Computed values

alpha-B (R-3m), -1.6% biaxial strain in the (10-10) plane
functional: DFT-PBEsol
static relative permittivity: 10
expt.: unstrained B (β-B, R-3m): static permittivity 13 (at 0.5 MHz)

PbTiO3 (R3m)
functional: DFT-PBE
static relative permittivity: 149
expt.: PbTiO3 (perovskite, P4mm): static permittivity 200 (approximate value)

rhombohedral lithium bismuthate (LiBiO3) (R-3)
functional: DFT-PBEsol
static relative permittivity: 14

delafossite ScCuO2 (R-3m), at 6 GPa
functional: DFT-PBEsol
static relative permittivity: 13

H2CdO2 (P-3m1), -1% uniaxial strain along [0001]
functional: r2SCAN+D3(BJ)-ATM
static relative permittivity: 8

wurtzite boron phosphide
functional: DFT (LDA)
static relative permittivity: 9
expt.: BP (phase not stated): static permittivity 11 (zero frequency)

monoclinic InSc6N7 (C2/m)
functional: DFT-PBEsol
remark: doubtful
static relative permittivity: 49

rhombohedral InCdScO4 (R3m), under an applied pressure of 2.5 GPa
functional: DFT-PBEsol
static relative permittivity: 13